First-principles data

With HSE06+D3(BJ), we obtain for interstitial H near the interface of amorphous Al2O3 on SnO(001) (0.4 Å into the amorphous Al2O3 from interface 1, bonded to 1 O at charge +1, bonded to 1 Sn at charge -1, Fermi level at the VBM of SnO, against H2 molecules) (remark: one site in one model; not checked against measurements) a formation energy (charge +1) of -0.30 eV.
Calculations on interstitial Ar in Bi3SbTe6 (R-3m) (an ordered alloy, with the pure elements as reservoirs) with r2SCAN+rVV10 with HSE06 band edges (remark: a lower state may be missing; not converged with the cell's size; not checked against measurements) yield a formation energy with Fermi level in mid gap of 1.86 eV and a most stable charge with Fermi level in mid gap of 0.00 e.
Calculations on a surface Hf atom (bonded to 5 O, and to 2 Cl of the adsorbate; 0.8 Å below the adsorbate-free surface's top heavy atom) beside intact adsorbed Si2Cl6 on clean monoclinic HfO2(001) slab (adsorbed at a surface density of 0.95 × 10¹⁴ per cm²) with HSE06 ΔSCF on r2SCAN+rVV10 geometries (remark: its lab check passed, but had no case like this; the surface is metastable, as it has a lower form; its calibration, in a metal, may not carry over; at best metastable, as a reacted form is lower; less sure for a transition metal in a compound) yield a core-level Hf 4f7/2 binding energy (from the vacuum level of the adsorbate-free surface, calibrated to one measured line) of 22.26 eV.
Calculations on the reaction O-H* + Ga(NMe2)3 → O-Ga(NMe2)2* + HNMe2 (first ligand exchange) on hydroxylated rutile SnO2(110), with 4.7 terminal OH and 4.7 bridging OH per nm² (1.29 nm² cell) with RPBE//r2SCAN+rVV10 (remark: not checked against measurements; a structure isn't fully relaxed; charge probably enters the slab's conduction band, so it's sensitive to the k-mesh and method; sensitive to the slab's thickness) yield a reaction energy (from the separated reactants to the separated products, at the best site found) of -0.09 eV.
Calculations on an unsupported 1.46-nm-thick nanosheet with (110) faces, made of cubic platinum dialuminide (Fm-3m, no. 225) (7-layer slab at 300 K, current in the [001] direction) with RPBE on rescaled r2SCAN geometries (remark: not checked against measurements) yield a ballistic conductance per width (Fermi level shifted by -0.2 eV) of 13.7 G₀/nm, a ballistic conductance per width (Fermi level shifted by -0.1 eV) of 13.5 G₀/nm, a ballistic conductance per width (Fermi level shifted by +0.1 eV) of 13.3 G₀/nm and a ballistic conductance per width (Fermi level shifted by +0.2 eV) of 13.2 G₀/nm.
With HSE06 on r2SCAN geometries, we obtain for an O atom (bonded to 4 In; 3.45 Å from the defect) at an O vacancy (charge +2; the missing O was bonded to 1 In and 2 Zn; nearest metals In at 2.2 Å, Zn at 2.3 Å, Zn at 2.5 Å, In at 3.2 Å and In at 3.7 Å) in amorphous In-Zn oxide (In:Zn = 5:1) (remark: such values missed their lab check; a learned potential made the glass) a quadrupole coupling C_Q of ¹⁷O of 2.02 MHz.
Calculations on the S_{N}–V_{N} center in wurtzite aluminum nitride (charge +1, spin 1/2, about C1 symmetry, nucleus: Al with 3 N at 1.88 to 1.90 Å, 2.67 Å from the atom with the most spin) with PBEsol on HSE06 geometries (remark: the isotropic part lacks core polarization) yield an isotropic ²⁷Al hyperfine coupling a of 119 MHz and an axial ²⁷Al hyperfine coupling b (A∥ = a + 2b) of 13.5 MHz.
Calculations on a Ge dangling bond (backed by two Ge and one O) near the interface of GeO2 on Ge(001) (0.9 Å into the Ge from interface 1, total charge 0, reaction: among the atoms of Ge-Cl + H2O, a step that breaks Ge-Cl and O-H and forms Ge-O, Ge-Cl, Ge-O and O-H) with HISS + transition-state theory with a kT/h prefactor (remark: one path at one site in one model; a more direct path may be much lower; may include a change elsewhere in the stack; not checked against measurements) yield a log10 of the zero-point-corrected forward rate per second (at 125 °C) of 4.0, a log10 of the zero-point-corrected forward rate per second (at 400 °C) of 7.9, a log10 of the zero-point-corrected reverse rate per second (at 125 °C) of 3.7 and a log10 of the zero-point-corrected reverse rate per second (at 400 °C) of 7.7.
With r2SCAN+rVV10, we obtain for the reaction TaCl5 → TaCl4* + Cl* (dissociative adsorption) on unpassivated Co(0001) surface (0.84 nm² slab cell) (remark: this method missed its lab check on barriers) an activation barrier (from the adsorbed state) of 0.03 eV, a transition-state energy (relative to the separated reactants) of -3.00 eV and a reverse barrier of 0.33 eV.
Calculations on Re (P63/mmc) (in shear on (0001) along [2-1-10], other stresses relaxed) with GGA-PBEsol (remark: not checked against measurements; in r2SCAN the structure is unstable, or nearly so, even before it's strained; earlier instabilities weren't tested) yield an engineering shear strain at the peak stress of 14 %.
Calculations on an O vacancy near the interface of HfO2/SiO2 on Si(001) (model 2) (d = 2.0 Å on the amorphous HfO2 side of interface 3 (second SiO2/HfO2 interface), coordinated by 3 Hf) with TASK (remark: one site in one model; a metastable level in HSE06; a nearby site is lower; a lower state of another sort isn't counted; the same calculation in HSE06 missed its lab check) yield a transition level above valence band of Si (+1/0) of 0.56 eV.
Calculations on the etch step (*O)SiF3 + FNO(g) → *ONO + SiF4(g) (FNO breaking the last Si-O back bond; once the site has reacted with 2 HF) on amorphous SiO2 with 4.1 F per nm² (at the Si that starts bonded to F at 1.56, F at 1.57, F at 1.57 and O at 1.60 Å, whose 1.60 Å bond breaks, 1.45 nm² cell) with HSE06-D3(BJ)//r2SCAN+rVV10 with a CCSD(T) cluster correction (remark: r2SCAN+rVV10 missed its lab check on barriers; a better way to the gas may need less; a lower path may exist; one patch of a glass that a learned potential made; one site of one small amorphous model; the surface is metastable, as it has a lower form) yield an overall barrier (largest rise from any state to a later one, desorption included) of 0.62 eV.